Calculations on cubic Zn4B6O12Te (I-43m, No. 217) with r²SCAN yield a mean Bader charge (Zn) of 1.20 e, a mean Bader charge (B) of 2.45 e, a mean Bader charge (O) of -1.57 e and a mean Bader charge (Te) of -0.59 e.

Calculations on tetragonal Mg3TaPt12 (P4/mmm, No. 123) with r²SCAN yield a resistivity times mean free path along worst axis of 20.5 ×10⁻¹⁶ Ω m².

With r²SCAN, we obtain for orthorhombic ZrCuZnSn (Pmmm, No. 47) a mean Bader basin volume (Zr) of 15.0 Å³, a mean Bader basin volume (Cu) of 16.2 Å³, a mean Bader basin volume (Zn) of 16.3 Å³ and a mean Bader basin volume (Sn) of 22.6 Å³.

Calculations on monoclinic CsRb2Pb2Br7 (C2/m, No. 12) with r²SCAN+rVV10 yield a volume of 41.1 Å³/atom.

With r²SCAN, we obtain for trigonal Ca6N3I2Cl (P-3m1, No. 164) a distance to the next valence band of 0.00 eV.

Calculations on CaPd2Au3 (P6/mmm) with r²SCAN yield a mean interband ε2 from 800 to 2500 nm of 25.

Calculations on hexagonal FeCm4OS6 (P6_3mc, No. 186) with r²SCAN shifted to the HSE06 gap yield a refractive index at 589 nm (across c) of 2.64 and a refractive index at 589 nm (along c) of 2.85.

Calculations on tetragonal La5Sb4S (I4/m, No. 87) with r²SCAN+rVV10 yield a unscreened plasma energy of free electrons of 2.73 eV, a least unscreened plasma energy over polarisations of 2.67 eV, a lowest plasmon of 0.82 eV, a width of clear window above plasmon of 0.22 eV, a sunlight absorbed by an opaque piece of 65 % and a daylight through a 10 nm film of 42 %.